Computed values

Compound & Symmetry & Case & Method & Remark & Magnetic moment per atom [μB per atom] & experiment \\
\hline
Co$_{4}$ZrMg & F$\bar{4}$3m & - & HISS & doubtful: the run may have ended in a false, metastable or unconverged electronic or spin state & 0.7 & - \\
Fe$_{3}$Cr$_{3}$N$_{2}$ & P321 & m/n superlattice, m = 1, n = 1 & hybrid DFT (HSE06) & - & 1.0 & - \\
PtCo$_{4}$W & F$\bar{4}$3m & - & MVS & - & 1.0 & - \\
U$_{2}$SOTe$_{2}$ & P$\bar{4}$m2 & m/n superlattice, m = 1, n = 1 & r2SCAN-L & - & 0.7 & - \\
Ga$_{2}$Co$_{3}$Mn & Cmmm & - & LDA (VWN) & - & 0.7 & - \\
Cr$_{2}$P & Fm$\bar{3}$m & - & DFT (r2SCAN) & - & 2.1 & - \\
CoSmGe & P4/nmm & - & DFT (PBEsol) & - & 2.0 & - \\
NbVFe & P4/mmm & 1 + 1 superlattice & DFT (r2SCAN) & doubtful & 0.1 & - \\
CoIr$_{2}$Mn & P4/mmm & - & DFT (LDA) & - & 0.5 & - \\
L12 CrPt3 & Pm-3m & - & WC & - & 0.7 & saturation moment per atom = 0.545 μB (Cu3Au type, 0 K, ordered state) \\
In$_{2}$Ni$_{2}$Co$_{2}$CdMg & P$\bar{4}$m2 & m/n superlattice, m = 1, n = 1 & DFT (PBEsol) & - & 0.1 & - \\
NiCrBaAs$_{2}$ & I$\bar{4}$m2 & - & DFT (r2SCAN) & doubtful & 0.4 & - \\